Calculated properties

| crystal | case | theory | remark | Bader atomic charge Q of the attacked boron centre [e] | Bader charge q(C) of the leaving atom [e] | net Bader charge on the reacting molecule's O [e] | partial charge (Bader) on the transferred H [e] |
|---|---|---|---|---|---|---|---|
| amorphous SiBCN with 8% H (modelled as Si28B24N54C8H10) | reaction B-C + CH3OH → B-OCH3 + H-C of one molecule with one B-C bond, at one 1.65 Å bond picked for a low transition state, with the attacked B bonded to 2 N and 1 C, and the leaving C to 3 B and 1 Si at angles of 103°, 113° and 117° to the bond, in the product | r2SCAN+rVV10 | the glass is a bond-switching model | 2.31 | -2.05 | -1.38 | -0.02 |